Computed values

MgZn$_{7}$Se$_{8}$ [F$\bar{4}$3m, No. 216], substitutional Hf on the Zn site, ordered-alloy cell, site 4b, Se coordination number 4, mean interatomic distance to these Se atoms 2.47 Å / HSE06 (remark: a lower state may be missing; a further charge may be stable) / most positive stable charge state 2 e / minimum stable charge state 0.00 e
alpha-NbO2 [I41/a], interstitial Na / DD-RSH-CAM (remark: a lower state may be missing; this method missed its lab check) / most positive stable charge state 1 e / minimum stable charge state 0.00 e
Al$_{2}$SbAs [P$\bar{4}$m2, No. 115], interstitial Ta, ordered alloy / HSE06 (remark: a lower state may be missing; this method missed its lab check) / most positive stable charge state 2 e / minimum stable charge state 0.00 e
GaAl3P4 [P-43m], interstitial Cr, an ordered alloy / HSE06 (remark: a lower state may be missing; a charge may not be stable; this method missed its lab check) / most positive stable charge state 2 e